niobium diselenide, 2D sheet, in-plane εxx = εyy = +0.75%
functional: DFT (PBE)
work function Φ: 5.57 eV

Nb₂CS₂, 2D sheet, uniaxially strained by +2% along a shortest lattice vector
functional: DFT-LDA
work function Φ: 5.77 eV

CeLaTe₆, 2D sheet
functional: HSE06 hybrid DFT
remark: doubtful: this k-mesh is coarse for a metal
work function Φ: 4.84 eV

TiSnSe₄, 2D sheet, in-plane εxx = εyy = +0.75%
functional: DFT (PBEsol)
work function Φ: 5.74 eV

MoSSe, 2D sheet
functional: r2SCAN meta-GGA
remark: doubtful
work function Φ: 5.15 eV

SnSTe, 2D sheet
functional: DFT-LDA
work function Φ: 5.45 eV

GeSb₂Se₄, 2D sheet, in-plane εxx = εyy = +0.8%
functional: rev-vdW-DF2
remark: doubtful
work function Φ: 5.10 eV

Zr2Se3S, sheet, -3% biaxial strain in its plane
functional: DFT (PBEsol)
work function Φ: 5.34 eV

C, sheet, -1.5% biaxial strain in its plane
functional: rSCAN
remark: doubtful
work function Φ: 4.18 eV

tantalum disulfide, 2D sheet
functional: DFT (PBE)
work function Φ: 5.93 eV

NbWS₂Se₂, 2D sheet, in-plane εxx = εyy = -1.5%
functional: r2SCAN+rVV10
remark: doubtful
work function Φ: 5.92 eV

VWSe₄, 2D sheet, in-plane εxx = εyy = +4%
functional: DFT (PBEsol)
work function Φ: 5.50 eV

Fe₂AsI, 2D sheet
functional: rVV10
remark: doubtful
work function Φ: 5.25 eV

ZrSnSe₄, 2D sheet, in-plane εxx = εyy = +0.8%
functional: DFT-LDA
work function Φ: 6.05 eV

HfZrVSe6, sheet
functional: DFT (PBEsol)
remark: doubtful
work function Φ: 5.54 eV

TaWTe₃S, 2D sheet
functional: DFT (PBEsol)
work function Φ: 5.00 eV

tungsten ditelluride, 2D sheet
functional: DFT (PBE)
work function Φ: 4.37 eV

CuSn3O4, sheet
functional: DFT (PBEsol)
remark: doubtful
work function Φ: 4.78 eV

PdNb₂Te₆, 2D sheet, in-plane εxx = εyy = +1.5%
functional: r2SCAN+rVV10
work function Φ: 4.96 eV

Re₃WS₄Se₄, 2D sheet
functional: DFT-LDA
remark: doubtful
work function Φ: 4.19 eV

TiPTe₃, 2D sheet
functional: r2SCAN meta-GGA
work function Φ: 4.16 eV

NbTe2, sheet
functional: r2SCAN+rVV10
work function Φ: 5.19 eV

silver(II) fluoride, 2D sheet
functional: MS2
work function Φ: 6.76 eV

HfZrSe₂Te₂, 2D sheet, uniaxially strained by +3% along a shortest lattice vector
functional: DFT (PBE)
work function Φ: 4.96 eV